Relaxed structures from a DFT study of B on Si's site next to S on O's site in SiO2 (P3221)

They can include metastable forms, forms that only their symmetry keeps from distorting, and reference structures, such as a clean host or a free molecule. Many lattices were held, and may come from another functional. Learned potentials proposed many of the starting structures, and made any amorphous part.

A supercell with the defect (1 B, 95 O, 1 S and 47 Si atoms, net moment 1 μB), relaxed in HSE06:
144
Lattice="-12.2981 4.2602 0 -2.4596 -12.7805 0 7.3788 4.2602 10.8321" pbc="T T T"
Si -13.471 -6.276 0.015
Si -3.601 -6.263 0.01
Si -1.125 -1.996 0.001
Si -8.578 2.25 0.103
O -12.009 -6.054 0.643
O -7.102 -6.072 0.626
O -4.581 -1.708 0.564
O -11.966 2.479 0.647
O -7.081 2.502 0.64
O -4.654 -10.235 0.674
O -2.164 -6.009 0.689
O -9.546 -1.755 0.65
O -7.042 -2.378 1.043
O -9.56 -6.827 1.146
O -4.622 -6.77 1.148
O -4.63 1.733 1.129
O -2.19 -10.978 1.185
O -11.999 -2.482 1.155
O -2.148 -2.458 1.159
O -9.516 1.897 1.359
Si -8.477 -2.253 1.746
Si -3.641 -10.721 1.835
Si -11.001 -6.538 1.801
Si -6.078 -6.528 1.785
Si -1.14 -6.515 1.828
Si -3.622 -2.216 1.761
Si -6.071 1.994 1.792
Si -11.026 2.046 1.879
O -8.883 -3.705 2.332
O -6.565 -7.91 2.448
O -4.163 -3.592 2.401
O -6.599 0.62 2.441
O -11.555 -7.875 2.505
O -1.634 -7.907 2.465
O 0.769 -3.613 2.489
O -1.686 0.677 2.488
O -10.877 -5.36 2.898
O -6.002 -5.387 2.924
O -3.567 -1.098 2.924
O -3.547 -9.598 2.996
O -1.052 -5.419 3.01
O -8.42 -1.184 2.956
O 1.254 -1.079 3.022
O -5.983 3.112 2.951
Si -9.876 -4.249 3.483
Si -7.515 -8.523 3.595
Si -2.565 -8.494 3.645
Si -5.068 -4.244 3.569
Si -7.51 -0.023 3.607
Si -2.628 0.011 3.616
Si -0.137 -4.263 3.653
Si -10.031 4.263 3.653
O -10.725 -2.98 4.01
O -8.453 -7.367 4.206
O -6.016 -3.122 4.232
O -3.411 -7.313 4.324
O -1.091 -3.154 4.314
O -8.466 1.091 4.266
O -3.567 1.137 4.279
O 1.357 1.134 4.336
O -9.051 -4.868 4.721
O -4.126 -4.853 4.726
O -1.632 -9.142 4.789
O 0.851 -4.86 4.788
O -1.71 -0.651 4.764
O -6.562 -0.627 4.765
O -9.085 3.587 4.768
O -4.141 3.646 4.774
Si 1.497 -6.246 5.278
Si -8.548 -6.255 5.369
Si -6.038 -2.009 5.4
Si -1.168 -2.006 5.444
Si -8.562 2.213 5.42
Si -3.631 2.266 5.426
Si -3.611 -6.191 5.463
Si 1.292 2.262 5.476
O -7.121 -5.987 6.05
O -4.571 -1.787 6.019
O -9.386 -1.703 5.995
O 0.288 -1.732 6.076
O -7.114 2.481 6.071
O -2.178 2.5 6.075
O 2.741 2.491 6.134
O -2.274 -5.809 6.285
O -4.691 -6.745 6.524
O -7.095 5.992 6.506
O 2.725 -2.558 6.57
O -6.995 -2.501 6.604
O -2.146 -2.493 6.63
O -4.639 1.782 6.586
O 0.275 1.809 6.636
S 0.373 -7.316 6.677
Si -6.122 -6.507 7.201
Si -8.463 -2.255 7.212
Si -3.62 -2.267 7.232
Si 1.277 -2.293 7.223
Si -6.095 2.005 7.226
Si 3.793 1.959 7.236
Si -1.195 2.013 7.257
B -1.79 -6.295 7.474
O 0.708 -3.675 7.826
O -9.004 -3.635 7.84
O 3.284 0.561 7.848
O -4.176 4.888 7.84
O -2.168 -7.554 7.877
O -4.162 -3.632 7.891
O -6.584 0.615 7.868
O -1.692 0.614 7.879
O -1.188 -5.454 8.369
O -6.035 -5.402 8.372
O 3.852 -5.405 8.382
O 1.397 -1.189 8.397
O -3.588 -1.131 8.376
O 3.948 3.039 8.424
O -6.033 3.124 8.386
O -1.162 3.119 8.428
Si 2.386 -8.539 9.014
Si -5.094 -4.281 9.039
Si -0.228 -4.323 8.974
Si -7.51 -0.005 9.031
Si -2.627 -0.02 9.032
Si 2.334 -0.032 9.013
Si -5.08 4.258 9.018
Si -0.291 4.318 9.06
O 1.416 1.145 9.615
O 1.442 -7.418 9.676
O -6.034 -3.164 9.715
O -1.126 -3.173 9.656
O 3.865 -3.122 9.684
O -3.546 1.123 9.69
O -6.002 5.393 9.685
O 0.882 3.687 9.984
O -1.26 5.238 9.953
O 0.74 -4.947 10.108
O -4.151 -4.943 10.169
O -1.698 -0.674 10.176
O -6.575 -0.636 10.18
O 3.258 -0.627 10.193
O -4.129 3.631 10.159
O 5.803 3.659 10.173
Si 1.357 2.326 10.712
Si 1.301 -6.28 10.81
Si -1.179 -2.057 10.817
Si -3.614 2.262 10.827
